Calculated properties

According to r²SCAN+rVV10, In2TeSe (P-6m2, #187) has a lattice thermal conductivity along the a axis at 300 K from the Boltzmann transport equation with r2SCAN of 7.70 W m⁻¹ K⁻¹, a component of the lattice thermal conductivity tensor along b at 300 K (DFT-r2SCAN, BTE) of 7.70 W m⁻¹ K⁻¹, a r2SCAN BTE lattice thermal conductivity along c at 300 K of 0.68 W m⁻¹ K⁻¹, a Λ50 at 300 K (phonon BTE, r2SCAN) of 67.1 nm, an average LTC at 300 K excluding isotope scattering, from r2SCAN Boltzmann transport calculations of 5.45 W m⁻¹ K⁻¹ and a four-phonon (4ph) share of scattering among the phonons responsible for heat transport at 300 K from the Peierls–Boltzmann equation in r2SCAN of 16.0 %.

According to DFT-PBEsol, Nb2Se (C2/m, #12) (wavelength: 555, thickness: 200) has a CIE 1976 colour parameter b* of 3, a chroma C* of 3, a solar absorption efficiency of a flat surface of 42 %, a light transmittance τv of a layer of thickness 200 nm under daylight illumination of 0.00 %, a hyperbolic bandwidth of 0.00 eV and a reflectance difference between polarizations at 555 nm of 4 points.